DFT results

Formula; Space group; System; experiment; Functional; Remark; Result
RaTiS3 (radium titanium sulfide); No. 20; -; -; r2SCAN+rVV10; -; computed E_g 0.12 eV
Cs2Cr2Cl5F; No. 9; transition: Néel; -; r2SCAN+U+rVV10 fit to orders, mean field; -; T_N^MF (total-energy mapping) 170 K
Zr2TiB6 (zirconium titanium boride); No. 191; -; -; r²SCAN; -; "density ρ 5.62 g/cm3; energy relative to competing phases 17 meV per atom; cohesive energy 6.98 eV per atom; D(E_F) 0.11 per eV per atom"
VMo; Cmmm; -; -; r²SCAN; -; "shear modulus G 75 GPa; elastic modulus (E) 203 GPa"
Li3CrH2O2; No. 139; -; -; r²SCAN; -; E_f -1.46 eV per atom
NaCrTe (sodium chromium telluride); No. 129; -; -; r²SCAN; -; E_f -0.59 eV per atom
NbO2; Pbca; -; NbO2 (I41/a): formation enthalpy -795.7 kJ/mol (298 K); r²SCAN; -; E_f -2.78 eV per atom
MnFe2Co2; R-3m; -; -; r²SCAN; -; "maximum local magnetic moment 3.39 μ_B; saturation magnetisation μ_0M_s 2.48 T; abs(P(E_F)) 8 %; magnetic energy difference ΔE = E_other − E_FM (lowest-energy other order) 183 meV per magnetic atom"
MgPdCd intermetallic; No. 164; -; -; r²SCAN; -; E_f -0.46 eV per atom
KBe2F5; I41; -; -; r2SCAN+rVV10; -; net magnetic moment μ 0.00 μB per atom
BaGa2Se4; I422; -; BaGa2Se4 (SrAl2Se4 type, Cccm): density 4.78 g/cm³ (directly measured density); r2SCAN+rVV10; -; "density ρ 4.93 g/cm3; energy relative to competing phases 8 meV per atom; cohesive energy 3.99 eV per atom"
LuSc3N4; Pm-3m; -; -; HSE; -; computed minimum direct band gap 0.81 eV
Nd2CrN2S; No. 59; -; -; r²SCAN; 4f moments left out; "maximum local magnetic moment 2.32 μ_B; saturation magnetisation μ_0M_s 0.00 T; abs(P(E_F)) 0.0 %; magnetic energy difference ΔE = E_other − E_FM (lowest-energy other order) -118 meV per magnetic atom"
ThSiSe; No. 139; -; -; r²SCAN; -; mean atomic volume 23.7 Å³ per atom
La2AgAl intermetallic; No. 225; -; -; r²SCAN; -; computed E_g 0.00 eV
Na4SiO4; No. 114; -; Na4SiO4 (hexagonal): density 2.5 g/cm³; GGA-PBE; -; "density ρ 2.56 g/cm3; energy relative to competing phases 49 meV per atom; cohesive energy 4.40 eV per atom"
La3BiSe3; C2; -; -; r2SCAN+rVV10; -; E_f -2.04 eV per atom
CsSnI3 (cesium tin iodide); No. 62; -; -; GGA-PBE; -; "density ρ 4.44 g/cm3; energy relative to competing phases -19 meV per atom; cohesive energy 2.53 eV per atom"
Li2SnTeI2; No. 139; -; -; r2SCAN+rVV10; -; E_f -0.97 eV per atom
ZnNi3Fe2O8 (zinc nickel iron oxide); No. 166; -; -; r²SCAN; -; E_f -1.39 eV per atom
SbICl2; No. 2; -; -; r2SCAN+rVV10; -; computed E_g 2.88 eV
Na4NpO5 (sodium neptunium oxide); No. 87; -; -; r²SCAN; -; computed E_g 2.09 eV
corderoite (Hg3S2Cl2); -; -; density 6.895 g/cm³ (α (corderoite), body-centred cubic, directly measured); r²SCAN; -; "density ρ 6.60 g/cm3; energy relative to competing phases -64 meV per atom; cohesive energy 1.96 eV per atom"
monoclinic Cu2GeS3; -; -; -; r2SCANh; -; mean atomic volume 18.3 Å³ per atom